ordered KI0.25Cl0.75 (space group No. 221); r²SCAN; density: 2.298 g/cm³; mean distance to the nearest neighbour: 3.277 Å; lattice constant a: 6.554 Å; mean distance from Cl to its 6 nearest neighbours: 3.277 Å; mean distance from I to its 6 nearest neighbours: 3.277 Å
ramsdellite TiO2 (space group Pnma), Ge substituting for Ti, 1 in 8; HSE; lattice constant a: 9.407 Å; lattice constant b: 2.944 Å; lattice constant c: 4.856 Å; mean distance from the doped site to its 6 nearest neighbours: 1.905 Å; change in volume per atom: -1.283 %
Ag2MnAlS4 (space group No. 82); r²SCAN (remark: doubtful: the average over energy may be far from the value at the Fermi level itself, and can even change the other way); density of states within about 0.4 eV of the Fermi level: 0.331 states/eV per atom
Zr3Pt2PdZn3 (space group No. 157), Hg incorporated on the Zn sublattice, 1-in-9 replacement; DFT-LDA (remark: doubtful: it includes the strain energy of another functional's geometry); substitution energy: 0.24 eV
Sn3PtS4Se4 (space group No. 1), neutral Se antisite on the Sn site (site 2 of 3), supercell size: 24 atoms, reference: pure elements; HSE06+D3(BJ) (remark: doubtful: it includes the strain energy of another functional's geometry); formation energy: 2.48 eV
Pt10PbGeP2 (space group No. 139); r²SCAN (remark: doubtful: the cell and its end members may not have kept one structure); energy of mixing from Pt5PbP and Pt5GeP in the P4/mmm structure: 12.40 meV/atom
Y4AuCu2Zn (space group No. 166); PET-OMAD-S (machine-learned potential); elastic constant C44: 30.50 GPa; Poisson's ratio (Hill average): 0.311; longitudinal speed of sound in a polycrystal: 4.011 km/s; transverse speed of sound in a polycrystal: 2.102 km/s; elastic Debye temperature: 253.0 K
Ir2Te3 (space group No. 60); PET-OMAD-S+D3(BJ) (machine-learned potential); formation energy: -0.15 eV per atom
Y2CI2 (space group R-3m), sheet, 1 layer; r2SCAN+D3(BJ); ionization energy: 5.35 eV
MgAg8Sn2 (space group No. 2); r²SCAN; lattice constant a: 4.143 Å; lattice constant b: 6.650 Å; lattice constant c: 7.977 Å
Hf4Zn2In5 (space group No. 10); r²SCAN; bulk modulus: 102 GPa
Pt2ZnGa2 (space group P-3m1), Ag substituting for Zn, 1 in 6; GGA-PBEsol; density of states within about 0.4 eV of the Fermi level: 0.323 states/eV per atom
D022 VAl3, Rh incorporated on the Al sublattice (site 2 of 2), 1-in-27 replacement; r2SCAN+SOC; density of states within about 0.4 eV of the Fermi level: 0.457 states/eV per atom
GaAlNP (space group No. 26); DFT-LDA (remark: doubtful: the gap is so narrow that the bands may be crossed or inverted); calculated band gap: 0.11 eV
FePt5 (space group P-62m), (10-10) surface, 4.1 Å film; DFT-LDA (remark: doubtful); spin polarisation near the Fermi level: -13.62 %
BaO3 (space group No. 41); GGA-PBEsol; static dielectric constant: 10.2
La2AsSe (space group No. 123), neutral As monovacancy, periodic cell with 32 atoms; DFT-LDA (remark: doubtful: the average over energy may be far from the value at the Fermi level itself, and can even change the other way); density of states within about 0.4 eV of the Fermi level: 0.454 states/eV per atom
Cu3VSe2Te2 (space group Cmm2), P substituting for Te, 1 in 8; HSE (remark: doubtful: it includes the strain energy of another functional's geometry); substitution energy: 1.12 eV
ordered Ta7W0.5Mo0.5 (space group No. 123), neutral H interstitial, supercell size: 32 atoms, reference: pure elements; GGA-PBEsol; formation energy: -0.47 eV
InAl2AsSb2 (space group No. 44); HSE; formation energy: -0.34 eV per atom
MgHg3SeTe3 (space group No. 160); DFT-LDA; calculated gap between filled and empty levels: 0.000 eV
LaInOSe2 (space group P4/nmm), (101) surface, 7.8 Å film; GGA-PBEsol; electron affinity: 2.84 eV
MgHgZn2Te4 (space group P3m1), (11-20) surface, 8.8 Å film; r²SCAN; surface energy: 0.22 J/m²
HfMo2S6 (space group No. 162); PBEsol+DMFT; calculated band gap: 0.00 eV
B3PAsSb (space group No. 8), (010) face, film thickness 6.8 Å; PBEsol+D3(BJ); calculated band gap: 0.56 eV
Al6Ge5 (space group No. 167), Bi incorporated on the Al sublattice, 1-in-24 replacement; GGA-PBEsol; calculated gap between filled and empty levels: 0.000 eV
TaMoFe4 (space group No. 216), Mn incorporated on the Mo sublattice, 1-in-4 replacement; r²SCAN; density of states within about 0.4 eV of the Fermi level: 0.690 states/eV per atom; spin polarisation near the Fermi level: 12.64 %; net spin moment of the cell: 41.08 μB; largest spin moment on one atom: 3.630 μB
Zr6C5O (space group No. 12), neutral Zr monovacancy (site 1 of 2), periodic cell with 36 atoms; HSE; density of states within about 0.4 eV of the Fermi level: 0.125 states/eV per atom
Ti3MoC4 (space group No. 166), (11-20) face, film thickness 6.1 Å; HSE; density of states within about 0.2 eV of the Fermi level: 0.316 states/eV per atom
MnIr8 (space group No. 139), neutral Ir monovacancy (next to 11 Ir and 1 Mn), periodic cell with 27 atoms; GGA-PBEsol (remark: doubtful); net spin moment of the cell: 4.624 μB
Mg2La2Sb2N (space group No. 139), neutral La self-interstitial, supercell size: 35 atoms, reference: pure elements; PET-OMat-S (machine-learned potential); formation energy: 3.11 eV
In2BiSe4 (space group Imma); HSE; density of states within about 0.4 eV of the Fermi level: 0.224 states/eV per atom